Simulation summary

Formula & Symmetry & Case & Method & Remark & Energy of substitution [eV] \\
\hline
Na2BSO4F3 & P-1 & Pb substituting for Na (next to 3 F and 3 O), 1 in 8 & HSE & - & 4.50 \\
Cr$_{3}$N$_{2}$ & C2/m & P atom occupying a N lattice site (PN) (site 2 of 3), 1/18 substitution & r²SCAN+rVV10 & doubtful: it includes the strain energy of another functional's geometry & -0.67 \\
Cu$_{2}$O$_{3}$Sr & Cmmm & Ag atom occupying a Cu lattice site (AgCu), 1/12 substitution & HSE & - & 1.36 \\
Au$_{4}$Pd$_{2}$Ti & C2/m & Sc atom occupying a Ti lattice site (ScTi), 1/4 substitution & MACE-MPA-0 (machine-learned potential) & - & -1.09 \\